First-principles data

formula & symmetry & case & method & remark & result \\
\hline
HfO2 & P42/nmc & Pd on Hf's site & HSE06 & this charge state isn't settled & distance from the Pd atom to its nearest neighbour, O (charge -1) 1.95 Å; displacement of the Pd atom from the lattice site (charge -1) 0.33 Å; distance from the Pd atom to its nearest neighbour, O (charge -2) 1.94 Å; displacement of the Pd atom from the lattice site (charge -2) 1.00 Å; distance from the Pd atom to its nearest neighbour, O (charge -3) 2.08 Å; displacement of the Pd atom from the lattice site (charge -3) 0.92 Å \\
monoclinic zirconia & - & palladium interstitial & HSE06 & - & distance from the Pd atom to its nearest neighbour, O (charge +4) 1.95 Å; distance from the Pd atom to its nearest neighbour, O (charge +2) 1.98 Å; distance from the Pd atom to its nearest neighbour, O (charge +1) 2.12 Å; distance from the Pd atom to its nearest neighbour, O (charge 0) 2.06 Å \\